Computed values

Calculations on SrSnAs (P4/nmm, tetragonal) with DFT-PBEsol yield a shear modulus of 23 GPa and a Young's modulus of 58 GPa.
Calculations on WCoSi (Ama2, orthorhombic) with DFT-r2SCAN yield a bulk modulus of 304 GPa.
With DFT-r2SCAN, we obtain for LiBC (I41md, tetragonal) a volume of 6.8 Å³/atom.
Calculations on Sr3BeO4 (R-3c, rhombohedral) with DFT-HSE06 yield a calculated band gap of 4.84 eV.